Relaxed structures from a DFT study of Co(CO)4 adsorbed on Si-terminated CoSi2(111) precovered with 2.7 N(CH3)2 per nm²

They can include metastable forms and reference structures, such as a clean host or a free molecule. Learned potentials proposed many of the starting structures, and made any amorphous part.

A slab (C10Co37H18N3O4Si72), relaxed in rev-vdW-DF2 with the first 54 atoms held:
144
Lattice="11.3475 0 0 -5.6737 9.8272 0 0 0 30" pbc="T T F"
Si 0 2.184 6
Si 3.783 2.184 6
Si 7.565 2.184 6
Si -1.891 5.46 6
Si 1.891 5.46 6
Si 5.674 5.46 6
Si -3.782 8.735 6
Si 0 8.735 6
Si 3.783 8.735 6
Co 1.891 1.092 6.772
Co 5.674 1.092 6.772
Co 9.456 1.092 6.772
Co 0 4.368 6.772
Co 3.783 4.368 6.772
Co 7.565 4.368 6.772
Co -1.891 7.643 6.772
Co 1.891 7.643 6.772
Co 5.674 7.643 6.772
Si 0 0 7.544
Si 3.783 0 7.544
Si 7.565 0 7.544
Si -1.891 3.276 7.544
Si 1.891 3.276 7.544
Si 5.674 3.276 7.544
Si -3.783 6.552 7.544
Si 0 6.552 7.544
Si 3.783 6.552 7.544
Si 1.891 1.092 9.088
Si 5.674 1.092 9.088
Si 9.456 1.092 9.088
Si 0 4.368 9.088
Si 3.783 4.368 9.088
Si 7.565 4.368 9.088
Si -1.891 7.643 9.088
Si 1.891 7.643 9.088
Si 5.674 7.643 9.088
Co 0 0 9.861
Co 3.783 0 9.861
Co 7.565 0 9.861
Co -1.891 3.276 9.861
Co 1.891 3.276 9.861
Co 5.674 3.276 9.861
Co -3.783 6.552 9.861
Co 0 6.552 9.861
Co 3.783 6.552 9.861
Si 0 2.184 10.633
Si 3.783 2.184 10.633
Si 7.565 2.184 10.633
Si -1.891 5.46 10.633
Si 1.891 5.46 10.633
Si 5.674 5.46 10.633
Si -3.782 8.735 10.633
Si 0 8.735 10.633
Si 3.783 8.735 10.633
Si 0.013 0.019 12.174
Si 3.801 0.001 12.154
Si 7.588 0.022 12.18
Si 1.883 3.254 12.187
Si 5.706 3.255 12.188
Si 9.462 3.26 12.191
Si -3.757 6.526 12.187
Si 0 6.538 12.178
Si 3.799 6.539 12.19
Co 3.791 2.173 12.918
Co 1.884 5.432 12.947
Co -3.766 8.734 12.901
Co 0.016 8.748 12.926
Co 3.807 8.756 12.946
Co -0.014 2.188 12.997
Co 7.593 2.188 13.013
Co -1.876 5.429 12.984
Co 5.706 5.434 12.954
Si -1.877 7.645 13.644
Si 1.897 7.643 13.605
Si 5.694 7.644 13.644
Si 1.899 1.08 13.659
Si 5.672 1.105 13.702
Si 3.795 4.349 13.661
Si 9.453 1.091 13.802
Si 0.002 4.356 13.788
Si 7.583 4.36 13.798
Si 3.752 2.127 15.21
Si 1.863 5.437 15.244
Si 5.695 5.426 15.249
Si -3.733 8.717 15.175
Si -0.018 8.813 15.205
Si 3.818 8.755 15.24
Si -0.004 2.169 15.299
Si 7.533 2.166 15.329
Si -1.879 5.456 15.284
Co 3.782 4.349 15.949
Co -1.847 7.638 15.925
Co 1.891 7.638 15.86
Co 5.69 7.638 15.928
Co 1.873 1.049 15.953
Co 5.622 1.133 16.1
Co 9.431 1.075 16.243
Co 0.006 4.354 16.232
Co 7.573 4.384 16.222
Si 3.771 6.555 16.5
Si 1.958 3.214 16.596
Si 9.455 3.271 16.593
Si -3.755 6.65 16.583
Si 1.844 9.745 16.646
Si 5.567 3.274 16.738
Si 0.034 6.686 16.675
Si -5.586 9.741 16.701
Si -1.954 9.752 16.794
C 5.573 0.514 17.899
N 10.417 0.479 18.091
N 6.58 3.896 18.104
N 0.038 5.548 18.076
O 1.062 9.773 18.247
H 2.152 5.493 18.34
H 5.483 5.709 18.331
H 3.662 8.487 18.346
H 7.738 2.14 18.427
H 0.172 2.277 18.384
H -2.071 5.587 18.358
C 6.072 5.006 18.931
C 1.232 5.448 18.935
C -1.15 5.503 18.948
C 4.061 9.315 18.947
C -0.396 1.54 18.965
C 7.28 2.955 18.996
Co 4.087 0.288 19.079
H 6.919 5.553 19.379
C -3.069 9.193 19.367
C 3.666 1.954 19.519
H 10.117 2.046 19.479
H 8.069 3.498 19.542
H 1.217 4.491 19.481
H -1.158 4.551 19.503
O -4.006 8.527 19.537
H 3.229 9.795 19.483
H 0.269 1.1 19.729
H 6.575 2.527 19.731
H 5.434 4.609 19.738
H -1.117 6.334 19.674
H 1.238 6.276 19.666
H 4.775 8.902 19.68
O 3.385 3.007 19.915
C -0.603 9.268 20.293
O 0.028 8.703 21.08

A slab (C10Co37H18N3O4Si72), relaxed in rev-vdW-DF2 with the first 54 atoms held:
144
Lattice="11.3475 0 0 -5.6737 9.8272 0 0 0 30" pbc="T T F"
Si 0 2.184 6
Si 3.783 2.184 6
Si 7.565 2.184 6
Si -1.891 5.46 6
Si 1.891 5.46 6
Si 5.674 5.46 6
Si -3.782 8.735 6
Si 0 8.735 6
Si 3.783 8.735 6
Co 1.891 1.092 6.772
Co 5.674 1.092 6.772
Co 9.456 1.092 6.772
Co 0 4.368 6.772
Co 3.783 4.368 6.772
Co 7.565 4.368 6.772
Co -1.891 7.643 6.772
Co 1.891 7.643 6.772
Co 5.674 7.643 6.772
Si 0 0 7.544
Si 3.783 0 7.544
Si 7.565 0 7.544
Si -1.891 3.276 7.544
Si 1.891 3.276 7.544
Si 5.674 3.276 7.544
Si -3.783 6.552 7.544
Si 0 6.552 7.544
Si 3.783 6.552 7.544
Si 1.891 1.092 9.088
Si 5.674 1.092 9.088
Si 9.456 1.092 9.088
Si 0 4.368 9.088
Si 3.783 4.368 9.088
Si 7.565 4.368 9.088
Si -1.891 7.643 9.088
Si 1.891 7.643 9.088
Si 5.674 7.643 9.088
Co 0 0 9.861
Co 3.783 0 9.861
Co 7.565 0 9.861
Co -1.891 3.276 9.861
Co 1.891 3.276 9.861
Co 5.674 3.276 9.861
Co -3.783 6.552 9.861
Co 0 6.552 9.861
Co 3.783 6.552 9.861
Si 0 2.184 10.633
Si 3.783 2.184 10.633
Si 7.565 2.184 10.633
Si -1.891 5.46 10.633
Si 1.891 5.46 10.633
Si 5.674 5.46 10.633
Si -3.782 8.735 10.633
Si 0 8.735 10.633
Si 3.783 8.735 10.633
Si -0.003 0.011 12.178
Si 9.45 3.247 12.181
Si 1.896 3.253 12.194
Si 5.688 3.275 12.19
Si -3.767 6.533 12.168
Si 0.019 6.565 12.172
Si 3.779 6.554 12.177
Si -1.91 9.816 12.175
Si 1.927 9.822 12.182
Co -1.857 5.439 12.917
Co 1.886 5.443 12.946
Co 0.013 8.771 12.926
Co -0.018 2.184 12.976
Co 3.804 2.164 12.952
Co 7.569 2.152 12.981
Co 5.677 5.481 12.951
Co -3.819 8.708 12.952
Co 3.813 8.741 12.979
Si 7.577 4.368 13.64
Si -1.88 7.643 13.607
Si 1.888 1.085 13.675
Si 3.788 4.367 13.679
Si 1.891 7.646 13.663
Si 5.677 1.102 13.778
Si 9.455 1.082 13.793
Si 0.006 4.353 13.755
Si 5.659 7.634 13.758
Si 3.794 2.147 15.248
Si -1.818 5.485 15.183
Si 1.845 5.457 15.24
Si -3.844 8.681 15.239
Si -0.015 8.815 15.216
Si -0.052 2.217 15.281
Si 7.546 2.158 15.282
Si 5.666 5.489 15.256
Si 3.803 8.72 15.283
Co 7.597 4.381 15.904
Co 1.862 7.633 15.939
Co -1.873 7.68 15.865
Co 1.864 1.07 15.961
Co 3.763 4.373 15.969
Co 5.671 1.118 16.249
Co 9.445 1.056 16.213
Co -0.025 4.362 16.183
Co 5.667 7.589 16.343
Si 0.051 0.005 16.645
Si 1.927 3.235 16.551
Si 5.695 3.384 16.594
Si -3.606 6.504 16.6
Si 1.889 9.73 16.628
Si 9.397 3.317 16.681
Si 3.672 6.516 16.732
Si -0.024 6.652 16.657
Si -2.012 9.763 16.688
C 6.278 7.179 17.996
N 4.633 0.556 18.081
N 9.38 2.198 18.104
N -0.054 5.475 18.052
H 3.616 2.413 18.326
H -2.162 5.307 18.336
H 2.049 5.452 18.347
H 0.138 2.216 18.401
H 7.268 2.198 18.359
O 7.416 6.77 18.41
H 0.044 8.582 18.4
C 4.099 1.636 18.928
C 1.123 5.337 18.922
C -1.249 5.471 18.916
Co 4.669 7.379 18.895
C -0.786 2.017 18.958
C 8.184 2.132 18.958
C -0.428 9.39 18.973
H 10.586 0.985 19.339
H 1.128 4.338 19.39
C 3.1 8.062 19.409
H 8.181 1.182 19.516
H 4.922 2.097 19.497
C 4.564 5.725 19.523
H -1.346 6.428 19.457
H 6.011 0.051 19.589
H 3.361 1.228 19.642
H -1.194 8.955 19.642
H 8.192 2.967 19.684
H -1.161 4.664 19.658
H 1.096 6.098 19.72
H -0.835 2.696 19.828
O 2.19 8.45 20.008
O 4.515 4.708 20.07
C 5.594 8.33 20.07
O -5.12 8.88 20.865

A slab (C10Co37H18N3O4Si72), relaxed in rev-vdW-DF2 with the first 54 atoms held:
144
Lattice="11.3475 0 0 -5.6737 9.8272 0 0 0 30" pbc="T T F"
Si 0 2.184 6
Si 3.783 2.184 6
Si 7.565 2.184 6
Si -1.891 5.46 6
Si 1.891 5.46 6
Si 5.674 5.46 6
Si -3.782 8.735 6
Si 0 8.735 6
Si 3.783 8.735 6
Co 1.891 1.092 6.772
Co 5.674 1.092 6.772
Co 9.456 1.092 6.772
Co 0 4.368 6.772
Co 3.783 4.368 6.772
Co 7.565 4.368 6.772
Co -1.891 7.643 6.772
Co 1.891 7.643 6.772
Co 5.674 7.643 6.772
Si 0 0 7.544
Si 3.783 0 7.544
Si 7.565 0 7.544
Si -1.891 3.276 7.544
Si 1.891 3.276 7.544
Si 5.674 3.276 7.544
Si -3.783 6.552 7.544
Si 0 6.552 7.544
Si 3.783 6.552 7.544
Si 1.891 1.092 9.088
Si 5.674 1.092 9.088
Si 9.456 1.092 9.088
Si 0 4.368 9.088
Si 3.783 4.368 9.088
Si 7.565 4.368 9.088
Si -1.891 7.643 9.088
Si 1.891 7.643 9.088
Si 5.674 7.643 9.088
Co 0 0 9.861
Co 3.783 0 9.861
Co 7.565 0 9.861
Co -1.891 3.276 9.861
Co 1.891 3.276 9.861
Co 5.674 3.276 9.861
Co -3.783 6.552 9.861
Co 0 6.552 9.861
Co 3.783 6.552 9.861
Si 0 2.184 10.633
Si 3.783 2.184 10.633
Si 7.565 2.184 10.633
Si -1.891 5.46 10.633
Si 1.891 5.46 10.633
Si 5.674 5.46 10.633
Si -3.782 8.735 10.633
Si 0 8.735 10.633
Si 3.783 8.735 10.633
Si 0.009 0.01 12.185
Si 7.584 0.002 12.182
Si -1.884 3.264 12.184
Si 1.901 3.283 12.186
Si 5.692 3.256 12.177
Si -3.75 6.529 12.187
Si 0.009 6.542 12.195
Si 3.796 6.531 12.181
Si -1.857 9.813 12.163
Co 3.789 2.167 12.915
Co 5.712 5.433 12.947
Co -3.759 8.733 12.909
Co 3.791 8.72 12.937
Co 0.009 2.207 12.96
Co 7.571 2.186 12.972
Co -1.874 5.426 12.984
Co 1.89 5.461 12.974
Co 0.035 8.73 12.959
Si 5.688 7.632 13.639
Si 1.897 1.085 13.662
Si 5.671 1.094 13.703
Si 9.454 1.086 13.687
Si 3.799 4.352 13.652
Si -1.874 7.639 13.66
Si 0.014 4.372 13.793
Si 7.587 4.351 13.782
Si 1.903 7.642 13.755
Si 3.762 2.145 15.2
Si 5.737 5.413 15.236
Si -3.776 8.746 15.191
Si 3.794 8.728 15.229
Si 0.035 8.779 15.25
Si -0.019 2.203 15.256
Si 7.484 2.189 15.283
Si -1.899 5.399 15.296
Si 1.904 5.461 15.271
Co 3.808 4.367 15.93
Co -1.874 7.646 15.934
Co 5.678 7.625 15.918
Co 1.876 1.085 15.957
Co 9.421 1.107 15.979
Co 5.605 1.124 16.096
Co 1.92 7.653 16.131
Co 0.048 4.383 16.228
Co 7.587 4.361 16.209
Si -0.022 6.624 16.544
Si 1.995 3.254 16.581
Si 3.865 6.502 16.641
Si -3.769 6.642 16.575
Si 5.659 9.817 16.555
Si 7.564 0.028 16.678
Si 9.458 3.216 16.738
Si 5.579 3.282 16.731
Si -1.975 9.762 16.788
C 5.54 0.53 17.901
N -0.856 3.821 18.11
N 6.597 3.876 18.111
N 2.938 7.096 18.068
O 6.715 0.021 18.268
H 5.547 5.717 18.332
H 4.003 8.925 18.333
H 0.18 1.979 18.386
H 1.831 5.305 18.351
H -1.967 5.615 18.395
H 7.776 2.13 18.459
C 6.099 4.99 18.94
C 2.244 6.134 18.939
C 3.511 8.147 18.93
C -0.159 2.845 18.968
C 7.242 2.906 19.017
C -1.298 4.946 18.952
Co 4.027 0.299 19.06
H -0.428 5.52 19.304
H 0.715 3.319 19.444
H 6.948 5.513 19.409
C -3.231 9.383 19.353
H 1.434 6.653 19.475
H 2.709 8.605 19.528
O -4.246 8.857 19.545
C 3.714 1.964 19.576
H 4.263 7.71 19.61
H 6.492 2.421 19.663
H 7.957 3.435 19.662
H 5.433 4.604 19.729
H 2.947 5.718 19.682
H -0.841 2.489 19.762
H -1.828 4.57 19.844
O 3.478 3.018 20.002
C -0.741 9.062 20.156
O -0.169 8.336 20.853

A slab (C10Co37H18N3O4Si72), relaxed in rev-vdW-DF2 with the first 54 atoms held:
144
Lattice="11.3475 0 0 -5.6737 9.8272 0 0 0 30" pbc="T T F"
Si 0 2.184 6
Si 3.783 2.184 6
Si 7.565 2.184 6
Si -1.891 5.46 6
Si 1.891 5.46 6
Si 5.674 5.46 6
Si -3.782 8.735 6
Si 0 8.735 6
Si 3.783 8.735 6
Co 1.891 1.092 6.772
Co 5.674 1.092 6.772
Co 9.456 1.092 6.772
Co 0 4.368 6.772
Co 3.783 4.368 6.772
Co 7.565 4.368 6.772
Co -1.891 7.643 6.772
Co 1.891 7.643 6.772
Co 5.674 7.643 6.772
Si 0 0 7.544
Si 3.783 0 7.544
Si 7.565 0 7.544
Si -1.891 3.276 7.544
Si 1.891 3.276 7.544
Si 5.674 3.276 7.544
Si -3.783 6.552 7.544
Si 0 6.552 7.544
Si 3.783 6.552 7.544
Si 1.891 1.092 9.088
Si 5.674 1.092 9.088
Si 9.456 1.092 9.088
Si 0 4.368 9.088
Si 3.783 4.368 9.088
Si 7.565 4.368 9.088
Si -1.891 7.643 9.088
Si 1.891 7.643 9.088
Si 5.674 7.643 9.088
Co 0 0 9.861
Co 3.783 0 9.861
Co 7.565 0 9.861
Co -1.891 3.276 9.861
Co 1.891 3.276 9.861
Co 5.674 3.276 9.861
Co -3.783 6.552 9.861
Co 0 6.552 9.861
Co 3.783 6.552 9.861
Si 0 2.184 10.633
Si 3.783 2.184 10.633
Si 7.565 2.184 10.633
Si -1.891 5.46 10.633
Si 1.891 5.46 10.633
Si 5.674 5.46 10.633
Si -3.782 8.735 10.633
Si 0 8.735 10.633
Si 3.783 8.735 10.633
Si 0.027 0.005 12.188
Si 3.791 0.012 12.168
Si -1.869 3.296 12.187
Si 1.892 3.261 12.185
Si 5.692 3.258 12.175
Si 0.034 6.531 12.177
Si 7.569 6.539 12.175
Si 3.782 6.56 12.185
Si 1.878 9.807 12.177
Co 7.601 2.162 12.931
Co 5.66 5.444 12.925
Co 3.789 8.764 12.943
Co -0.006 2.19 12.979
Co 3.794 2.195 12.954
Co 1.912 5.433 12.965
Co -1.861 5.49 12.97
Co -3.749 8.719 12.951
Co -0.026 8.708 12.95
Si 7.573 4.359 13.63
Si 1.901 1.091 13.682
Si 5.686 1.085 13.666
Si -1.896 7.644 13.749
Si 1.895 7.642 13.667
Si 5.679 7.645 13.656
Si 9.473 1.1 13.777
Si 0.013 4.369 13.761
Si 3.784 4.354 13.764
Si 7.596 2.117 15.224
Si 5.63 5.43 15.197
Si -0.099 8.739 15.246
Si 3.759 8.803 15.241
Si -0.007 2.185 15.282
Si 3.83 2.195 15.256
Si 1.94 5.406 15.259
Si -1.869 5.483 15.254
Si -3.721 8.745 15.257
Co 7.55 4.363 15.894
Co 1.875 7.67 15.947
Co 5.666 7.66 15.933
Co 1.92 1.118 15.967
Co 5.68 1.08 15.954
Co 0.006 4.394 16.142
Co 9.469 1.114 16.239
Co 3.787 4.376 16.204
Co -1.933 7.582 16.415
Si 0.076 6.6 16.55
Si 3.772 6.639 16.543
Si 5.771 3.235 16.644
Si 9.387 3.36 16.57
Si 7.438 6.497 16.552
Si -5.585 9.806 16.605
Si 1.907 3.223 16.734
Si 3.789 0.043 16.792
Si 1.776 9.775 16.753
N 8.517 0.545 18.102
N 0.888 3.867 18.091
N 4.83 3.864 18.057
C -1.847 6.802 18.118
H 3.821 2.038 18.319
H 5.824 5.731 18.313
H -0.202 2.069 18.396
H 7.449 2.365 18.387
H 2.064 5.619 18.375
H 3.915 8.55 18.365
O -1.746 5.768 18.719
C 4.225 2.854 18.925
C 0.075 2.981 18.941
C 5.355 4.941 18.909
C 1.377 4.972 18.933
Co -2.216 8.604 18.863
C 7.978 1.604 18.975
C 3.549 9.399 18.956
H -0.834 3.52 19.252
H 0.527 5.565 19.303
H 10.087 0.06 19.439
C 2.749 0.261 19.494
H 8.801 2.093 19.519
H 3.418 3.295 19.524
H 4.531 5.387 19.491
H 4.977 2.431 19.618
H 6.106 4.54 19.613
C -0.622 8.623 19.643
H 7.281 1.167 19.711
C -3.528 7.758 19.714
H 2.871 9.022 19.739
H 0.645 2.698 19.838
H 1.907 4.564 19.812
O 2.256 1.066 20.167
O 6.983 7.27 20.348
O 0.363 8.645 20.252

A slab (C10Co37H18N3O4Si72), relaxed in rev-vdW-DF2 with the first 54 atoms held:
144
Lattice="11.3475 0 0 -5.6737 9.8272 0 0 0 30" pbc="T T F"
Si 0 2.184 6
Si 3.783 2.184 6
Si 7.565 2.184 6
Si -1.891 5.46 6
Si 1.891 5.46 6
Si 5.674 5.46 6
Si -3.782 8.735 6
Si 0 8.735 6
Si 3.783 8.735 6
Co 1.891 1.092 6.772
Co 5.674 1.092 6.772
Co 9.456 1.092 6.772
Co 0 4.368 6.772
Co 3.783 4.368 6.772
Co 7.565 4.368 6.772
Co -1.891 7.643 6.772
Co 1.891 7.643 6.772
Co 5.674 7.643 6.772
Si 0 0 7.544
Si 3.783 0 7.544
Si 7.565 0 7.544
Si -1.891 3.276 7.544
Si 1.891 3.276 7.544
Si 5.674 3.276 7.544
Si -3.783 6.552 7.544
Si 0 6.552 7.544
Si 3.783 6.552 7.544
Si 1.891 1.092 9.088
Si 5.674 1.092 9.088
Si 9.456 1.092 9.088
Si 0 4.368 9.088
Si 3.783 4.368 9.088
Si 7.565 4.368 9.088
Si -1.891 7.643 9.088
Si 1.891 7.643 9.088
Si 5.674 7.643 9.088
Co 0 0 9.861
Co 3.783 0 9.861
Co 7.565 0 9.861
Co -1.891 3.276 9.861
Co 1.891 3.276 9.861
Co 5.674 3.276 9.861
Co -3.783 6.552 9.861
Co 0 6.552 9.861
Co 3.783 6.552 9.861
Si 0 2.184 10.633
Si 3.783 2.184 10.633
Si 7.565 2.184 10.633
Si -1.891 5.46 10.633
Si 1.891 5.46 10.633
Si 5.674 5.46 10.633
Si -3.782 8.735 10.633
Si 0 8.735 10.633
Si 3.783 8.735 10.633
Si 3.802 0.003 12.184
Si -1.879 3.28 12.188
Si 1.901 3.259 12.175
Si 5.707 3.263 12.184
Si 0.025 6.528 12.18
Si 7.564 6.52 12.179
Si 3.8 6.555 12.172
Si -5.632 9.809 12.181
Si 1.881 9.813 12.177
Co -0.002 2.16 12.941
Co 3.806 2.197 12.94
Co 7.594 2.166 12.947
Co -3.733 8.701 12.95
Co 3.799 8.761 12.935
Co 1.935 5.43 12.963
Co 5.657 5.432 12.986
Co -1.881 5.47 12.954
Co -0.022 8.709 12.959
Si 1.903 7.636 13.625
Si 5.686 7.639 13.628
Si 1.909 1.079 13.65
Si 5.683 1.083 13.684
Si 0.007 4.361 13.663
Si 7.577 4.362 13.695
Si 9.459 1.102 13.758
Si 3.792 4.345 13.771
Si -1.893 7.617 13.799
Si -0.038 2.169 15.245
Si 3.777 2.209 15.245
Si 7.583 2.159 15.245
Si 3.758 8.815 15.22
Si 1.945 5.421 15.267
Si -1.883 5.489 15.272
Si 5.642 5.453 15.316
Si -3.724 8.67 15.281
Si -0.062 8.682 15.258
Co 1.894 1.086 15.913
Co 0.016 4.373 15.937
Co 1.896 7.653 15.882
Co 5.649 7.675 15.87
Co 5.672 1.065 15.974
Co 7.556 4.38 15.982
Co 9.451 1.112 16.209
Co 3.755 4.347 16.344
Co -1.913 7.608 16.256
Si 3.752 0.066 16.64
Si 5.732 3.217 16.618
Si -1.871 3.351 16.6
Si 3.777 6.684 16.602
Si -5.616 9.824 16.554
Si 1.782 3.207 16.712
Si 0.121 6.517 16.673
Si 1.814 9.76 16.682
Si 7.436 6.52 16.872
C 3.688 5.037 18.027
N 8.513 0.528 18.06
N -0.831 7.031 18.117
H 4.009 8.595 18.307
H 7.41 2.317 18.38
H -1.871 5.197 18.443
O 3.877 6.253 18.396
H 0.109 8.928 18.36
N 7.102 6.639 18.591
H -3.924 8.727 18.623
C 8.015 1.596 18.941
Co 2.888 3.573 18.882
H 6.708 4.597 18.884
C 3.549 9.382 18.909
C -1.328 5.964 19.007
C -0.325 8.123 18.967
C 1.677 2.293 19.167
C -4.224 7.909 19.294
H 8.871 2.122 19.398
H 10.017 0.077 19.465
O 0.865 1.554 19.535
H -0.483 5.487 19.53
C 6.754 5.532 19.46
C 4.308 2.78 19.628
H -1.155 8.55 19.553
H 2.851 8.917 19.628
H 7.393 1.164 19.742
H 0.444 7.742 19.662
H 6.127 8.146 19.712
H -2 6.399 19.757
H 5.775 5.703 19.944
C 2.172 4.719 20.008
H -3.513 7.883 20.144
O 5.127 2.287 20.278
H 7.504 5.402 20.267
O 1.774 5.478 20.784

A slab (C10Co37H18N3O4Si72), relaxed in rev-vdW-DF2 with the first 54 atoms held:
144
Lattice="11.3475 0 0 -5.6737 9.8272 0 0 0 30" pbc="T T F"
Si 0 2.184 6
Si 3.783 2.184 6
Si 7.565 2.184 6
Si -1.891 5.46 6
Si 1.891 5.46 6
Si 5.674 5.46 6
Si -3.782 8.735 6
Si 0 8.735 6
Si 3.783 8.735 6
Co 1.891 1.092 6.772
Co 5.674 1.092 6.772
Co 9.456 1.092 6.772
Co 0 4.368 6.772
Co 3.783 4.368 6.772
Co 7.565 4.368 6.772
Co -1.891 7.643 6.772
Co 1.891 7.643 6.772
Co 5.674 7.643 6.772
Si 0 0 7.544
Si 3.783 0 7.544
Si 7.565 0 7.544
Si -1.891 3.276 7.544
Si 1.891 3.276 7.544
Si 5.674 3.276 7.544
Si -3.783 6.552 7.544
Si 0 6.552 7.544
Si 3.783 6.552 7.544
Si 1.891 1.092 9.088
Si 5.674 1.092 9.088
Si 9.456 1.092 9.088
Si 0 4.368 9.088
Si 3.783 4.368 9.088
Si 7.565 4.368 9.088
Si -1.891 7.643 9.088
Si 1.891 7.643 9.088
Si 5.674 7.643 9.088
Co 0 0 9.861
Co 3.783 0 9.861
Co 7.565 0 9.861
Co -1.891 3.276 9.861
Co 1.891 3.276 9.861
Co 5.674 3.276 9.861
Co -3.783 6.552 9.861
Co 0 6.552 9.861
Co 3.783 6.552 9.861
Si 0 2.184 10.633
Si 3.783 2.184 10.633
Si 7.565 2.184 10.633
Si -1.891 5.46 10.633
Si 1.891 5.46 10.633
Si 5.674 5.46 10.633
Si -3.782 8.735 10.633
Si 0 8.735 10.633
Si 3.783 8.735 10.633
Si 1.911 3.249 12.184
Si 9.45 3.242 12.186
Si 5.703 3.27 12.198
Si -3.77 6.541 12.171
Si 0.017 6.563 12.177
Si 3.805 6.563 12.188
Si -5.662 9.817 12.183
Si -1.891 9.813 12.18
Si 1.925 9.815 12.186
Co -0.008 2.166 12.949
Co -1.874 5.442 12.904
Co 1.907 5.449 12.915
Co -3.794 8.71 12.948
Co 0.015 8.755 12.94
Co 7.575 2.145 12.991
Co 3.818 2.163 12.951
Co 5.692 5.476 12.954
Co 3.817 8.743 12.991
Si 0.012 4.357 13.647
Si 1.9 1.077 13.668
Si 3.798 4.361 13.671
Si 7.576 4.358 13.674
Si -1.884 7.635 13.651
Si 1.898 7.643 13.667
Si 5.686 1.081 13.788
Si 9.467 1.087 13.796
Si 5.675 7.636 13.788
Si -0.006 2.177 15.249
Si -1.851 5.452 15.178
Si 1.895 5.468 15.207
Si -3.821 8.68 15.241
Si -0.05 8.737 15.231
Si 7.562 2.121 15.302
Si 3.805 2.154 15.251
Si 5.708 5.496 15.254
Si 3.817 8.735 15.295
Co 0.026 4.367 15.946
Co -1.918 7.624 15.938
Co 1.91 1.086 15.951
Co 3.79 4.364 15.964
Co 7.587 4.359 15.965
Co 1.883 7.672 15.952
Co 5.681 1.069 16.215
Co 9.491 1.097 16.231
Co 5.669 7.639 16.254
Si 0.084 0.058 16.631
Si -1.866 3.349 16.59
Si 1.909 3.282 16.637
Si 5.683 3.331 16.564
Si 3.697 6.518 16.603
Si -0.002 6.563 16.583
Si -1.977 9.766 16.676
Si 1.88 9.771 16.727
Si -3.66 6.469 16.751
N 4.693 0.481 18.089
N 8.552 0.529 18.118
N 6.64 7.054 18.105
H 3.664 2.326 18.37
H 7.514 2.368 18.393
H 5.539 5.248 18.372
H 0.032 8.448 18.36
H 3.898 8.51 18.394
H -3.664 8.889 18.401
C 4.201 1.57 18.954
C 8.131 1.661 18.961
C 5.953 6.071 18.966
C -4.177 8.114 18.983
C -0.385 9.272 18.953
C 3.541 9.363 18.983
H 9.02 2.187 19.346
O -2.178 5.495 19.445
H 10.064 0.009 19.498
H 5.052 2.053 19.462
C -1.13 4.99 19.465
H 5.128 6.566 19.5
H 6.343 8.586 19.532
C 0.659 2.518 19.587
C 1.821 5.381 19.56
O 2.689 6.152 19.59
H -1.151 8.856 19.63
H 0.413 9.713 19.569
H 3.515 1.165 19.717
O 0.766 1.361 19.66
H 6.663 5.659 19.701
H -3.469 7.678 19.708
H 2.828 8.988 19.739
H 7.551 1.294 19.827
Co 0.458 4.268 19.8
C 0.408 4.285 21.561
O 0.373 4.298 22.716
